Calculated properties

- gas-phase reaction CrCp2 + HF → CrCpF + CpH: transition-state theory on ωB97M(2)//PBE0-D3(BJ) (remark: not checked against measurements; a ground state's spin is unsure; the products need a change of spin; the barrier from the reactants' complex may be much higher) log10 of the rate per molecule in s⁻¹ under 100 Pa of the co-reactant (200 °C) -10.4, log10 of the rate per molecule in s⁻¹ under 100 Pa of the co-reactant (300 °C) -8.0, log10 of the rate per molecule in s⁻¹ under 100 Pa of the co-reactant (400 °C) -6.3
- pair of neutral He and Rb atoms in vacuum, different orbitals for different spins, lowest state found: scalar-relativistic r2SCAN expectation value of S² (0.7 Å apart) 0.76, expectation value of S² (0.8 Å apart) 0.75, expectation value of S² (0.9 Å apart) 0.75, expectation value of S² (1 Å apart) 0.75, expectation value of S² (1.1 Å apart) 0.75, expectation value of S² (1.2 Å apart) 0.75
- pristine (110) facet of Mo, ordered monolayer of the amine C4H11N (R-NH2 → RNH2*, R = butyl), 3.58 molecules per square nanometre, with 1 in the computational cell: rev-vdW-DF2 (remark: this kind of calculation missed its lab check) monolayer thickness (from the uncoated surface's top atom to the molecules', not counting H) 5.3 Å
- TaSi2 in P6222, #180, Si-rich by 0.2 at.%: RPBE + transition-state theory with r2SCAN vibrations (remark: the same calculation in r2SCAN missed its lab check on diffusion in compounds; a lower path may exist) Arrhenius activation energy at 300 °C of the net-transport (not tracer) diffusivity of whole formula units (along c) 4.28 eV, log10 of the net-transport (not tracer) diffusivity of whole formula units in cm²/s at 100 °C (along c) -61.5, log10 of the net-transport (not tracer) diffusivity of whole formula units in cm²/s at 300 °C (along c) -41.3, log10 of the net-transport (not tracer) diffusivity of whole formula units in cm²/s at 400 °C (along c) -35.7
- Si(111) with one H on each top Si atom, etch step (*Si)GeBr3 + H(g) → *Si• + GeHBr3(g) (H• breaking the last Ge-Si back bond, from the Ge side), surface unit cell of 1.15 nm²: HSE06-D3(BJ)//r2SCAN+rVV10 (remark: this method missed its lab check on barriers; semilocal DFT tends to lower or remove radicals' barriers; the saddle covers only a later part of the step) transition-state energy (relative to the separated reactants) 0.05 eV
- the gas-phase dissociation GaEt2Cl → GaEt2 + Cl: CCSD(T)//ωB97X-D3(BJ) (remark: not checked against measurements) bond dissociation energy at 0 K 4.74 eV
- amorphous In-Ga-Zn oxide (In:Ga:Zn = 2:2:1), In atom (with a share of the trapped electrons; neighbours O at 2.06, 2.14, 2.20 and 2.28 Å; nearest metal In at 2.74 Å; 3.97 Å from the defect) at interstitial H (charge -1; as a hydroxyl; nearest metals In at 2.6 Å, Ga at 2.7 Å, In at 2.8 Å, In at 2.9 Å and In at 2.9 Å): r²SCAN (remark: such values missed their lab check, which had only other elements; a learned potential made the glass; the structure isn't a minimum in HSE06; metals trap two of the electrons, and in HSE06 such forms are almost never as stable as charge +1; includes a lasting rearrangement of the glass; the sign means little, as η is near 1) quadrupole coupling C_Q of ¹¹⁵In -114 MHz, field-gradient asymmetry η 0.85
- α-cristobalite SiO2(101) with 4.9 single silanols per nm², etch step (*O)HfF3 + HCl(g) → *OH + HfClF3(g) (HCl breaking the last Hf-O back bond; once the site has reacted with 2 HF; Hf in place of the reacting Si atom; the site also has a dative bond to *OH), 1.63 nm² cell: HSE06-D3(BJ)//r2SCAN+rVV10 (remark: the reference surface relaxed to a lower form; the saddle covers only a later part of the step) calculated gap of the thin slab with its surface states (at the transition state) 7.47 eV